Simulation summary

At the HSE06 hybrid DFT level, lanthanum neodymium tantalum oxide (LaNd₂TaO₇) (Pnma) shows a volume of 14.7 Å3/atom. At the r2SCAN meta-GGA level, Ca₂TaSbO₇ (P-4m2) shows a volume of 12.8 Å3/atom.